monoclinic HfO2, (N_O + Al_Hf) complex, charge +1, spin 1/2, on the O site with 3 Hf at a mean 2.08 Å, about C1 symmetry, nucleus: O with 3 Hf at 2.06 to 2.11 Å, 2.62 Å from the atom with the most spin | PBEsol on HSE06 geometries (remark: this charge is never the stable one) | ¹⁷O isotropic hyperfine coupling constant: -5.93 MHz | ¹⁷O anisotropic HFCC A_aniso (A∥ = A_iso + 2A_aniso): -3.30 MHz | ¹⁷O quadrupole coupling constant: 0.88 MHz | atomic spin population (Voronoi partitioning): 0.021 electrons
alpha-quartz SiO2 (P3_221, No. 154), (H_i + B_Si) complex, charge +1, spin 1/2, about C1 symmetry, nucleus: O with 2 Si at 1.60 to 1.64 Å, 2.63 Å from the atom with the most spin | HSE06 hybrid DFT (remark: HSE06, which gave the structure, may spread the hole too far) | ¹⁷O isotropic hyperfine coupling constant: -9.49 MHz | ¹⁷O anisotropic HFCC A_aniso (A∥ = A_iso + 2A_aniso): -7.13 MHz | ¹⁷O quadrupole coupling constant: -5.53 MHz | quadrupole asymmetry parameter: 0.22 | atomic spin population (Voronoi partitioning): 0.038 electrons | s-projected spin magnetization within the atom's PAW sphere: 0.001 electrons
alpha-Al2O3 (R-3c, No. 167), Zn_Al, charge +1, spin 1, about C3 symmetry, nucleus: O with 3 Al at 1.90 to 1.99 Å and 1 Zn at 2.08 Å, with the most spin, mean of 3 alike | PBEsol on HSE06 geometries | ¹⁷O isotropic hyperfine coupling constant: -8.70 MHz | ¹⁷O anisotropic HFCC A_aniso (A∥ = A_iso + 2A_aniso): -20.5 MHz | ¹⁷O quadrupole coupling constant: -4.30 MHz | atomic spin population (Voronoi partitioning): 0.262 electrons
monoclinic ZrO2, La_Zr, charge 0, spin 1/2, about C1 symmetry, nucleus: O with 2 Zr at 2.05 to 2.12 Å, 1 O at 2.10 Å and 1 La at 2.37 Å, with the most spin | DD-PBE0 on HSE06 geometries (remark: a lower, rearranged state exists) | ¹⁷O isotropic hyperfine coupling constant: -52.1 MHz | ¹⁷O anisotropic HFCC A_aniso (A∥ = A_iso + 2A_aniso): -79.4 MHz | ¹⁷O quadrupole coupling constant: -8.03 MHz | atomic spin population (Voronoi partitioning): 0.483 electrons
beta-Ga2O3 (C2/m), P on O's site, charge +2, spin 1/2, on the O site with 3 Ga at a mean 1.91 Å, about C1 symmetry, nucleus: O with 4 Ga at 1.89 to 2.14 Å, 3.03 Å from the atom with the most spin | PBEsol on HSE06 geometries (remark: this charge is never the stable one) | ¹⁷O isotropic hyperfine coupling constant: -16.9 MHz | ¹⁷O anisotropic HFCC A_aniso (A∥ = A_iso + 2A_aniso): -6.98 MHz | ¹⁷O quadrupole coupling constant: -2.54 MHz | atomic spin population (Voronoi partitioning): 0.047 electrons
ordered Hf0.5Zr0.5O2 (Pc, No. 7), (V_O + Al_Zr) complex, polar orthorhombic phase, Hf and Zr in alternate (001) planes, charge +2, spin 1/2, on the O site with 2 Hf and 2 Zr at a mean 2.19 Å, about C1 symmetry, nucleus: O with 1 Al at 1.95 Å, 1 Hf at 2.34 Å and 1 Zr at 2.51 Å, with the most spin | PBEsol on HSE06 geometries | ¹⁷O isotropic hyperfine coupling constant: -26.3 MHz | ¹⁷O anisotropic HFCC A_aniso (A∥ = A_iso + 2A_aniso): -91.4 MHz | ¹⁷O quadrupole coupling constant: -9.04 MHz | atomic spin population (Voronoi partitioning): 0.609 electrons
wurtzite ZnO (P63mc), N on O's site next to a vacancy of Zn, charge +1, spin 1, about C1 symmetry, nucleus: O with 4 Zn at 1.94 to 1.98 Å, 3.34 Å from the atom with the most spin | PBEsol on HSE06 geometries | ¹⁷O isotropic hyperfine coupling constant: -5.10 MHz | ¹⁷O anisotropic HFCC A_aniso (A∥ = A_iso + 2A_aniso): -1.62 MHz | ¹⁷O quadrupole coupling constant: -0.53 MHz | atomic spin population (Voronoi partitioning): 0.019 electrons
InGaZnO4 (P2/m), Co on Ga's site, Ga and Zn ordered in rows, charge +1, spin 3/2, about Cs symmetry, nucleus: O with 1 Ga at 1.93 Å, 1 Co at 1.96 Å and 2 Zn at 2.03 Å, 1.96 Å from the atom with the most spin | DD-PBE0 on HSE06 geometries (remark: the ground state is unsure) | ¹⁷O isotropic hyperfine coupling constant: -1.69 MHz | ¹⁷O anisotropic HFCC A_aniso (A∥ = A_iso + 2A_aniso): 3.65 MHz | ¹⁷O quadrupole coupling constant: -3.65 MHz | atomic spin population (Voronoi partitioning): -0.073 electrons